two-atom system of uncharged Mg and As in free space, lowest electronic state found, head-on collision, by centre-of-mass energy / scalar-relativistic MP2 (remark: not checked against measurements) / distance of closest approach at 1 eV 1.988 Å / distance of closest approach at 3 eV 1.805 Å / distance of closest approach at 10 eV 1.527 Å / distance of closest approach at 30 eV 1.206 Å / distance of closest approach at 100 eV 0.903 Å / distance of closest approach at 300 eV 0.684 Å
two-atom system of uncharged Cl and Pd in free space, lowest electronic state found, head-on collision, by centre-of-mass energy / scalar-relativistic LDA (remark: not checked against measurements) / distance of closest approach at 1 eV 1.649 Å / distance of closest approach at 3 eV 1.584 Å / distance of closest approach at 10 eV 1.443 Å / distance of closest approach at 30 eV 1.250 Å / distance of closest approach at 100 eV 1.006 Å / distance of closest approach at 300 eV 0.793 Å